Calculated properties

compound	symmetry	system	functional	r2SCAN-calculated energy of nondissociative adsorption of NH3 [eV]
scandium germanide (Sc2Ge3)	Immm	(011) facet	r2SCAN	-1.03
scandium indium sulfide (Sc2In2S)	R-3m	(10-14) facet	r2SCAN	-1.00
lanthanum magnesium nickel germanide (LaMgNi2Ge2)	P-3m1	(10-12) facet	r2SCAN	-0.93
(201)-oriented ordered ScSe0.75S0.25 surface	Cmmm	-	r2SCAN	-0.93
zinc scandium sulfide (ZnSc6S4)	C2/m	(131) facet	r2SCAN	-0.95
hafnium nickel germanide (Hf3Ni4Ge4)	Immm	(011) facet	r2SCAN	-1.45
(112)-oriented intermetallic Mn2FeSn surface	Imm2	-	r2SCAN	-0.63
(10-11)-oriented hexagonal ZrO surface	-	-	r2SCAN	-1.25
scandium niobium nitride (Sc2NbN3)	I4/mmm	(001) facet	r2SCAN	-0.66
zirconium sulfide (Zr23S32)	P1	(001) facet	r2SCAN	-1.08
(10-11)-oriented Sc4SbS3 surface	P6_3/mmc	-	r2SCAN	-1.28
(01-12)-oriented intermetallic LaMgNi2Sn2 surface	P-3m1	-	r2SCAN	-0.94
(010)-oriented intermetallic NaCuZnGa3 surface	C2/m	-	r2SCAN	-0.52
(31-3)-oriented η2-CuAl surface	-	-	r2SCAN	-1.07
(10-10)-oriented intermetallic HfMn2 surface	P6_3/mmc	-	r2SCAN	-1.19
manganese cobalt germanide (MnCoGe)	P6_3mc	(0001) facet	r2SCAN	-0.90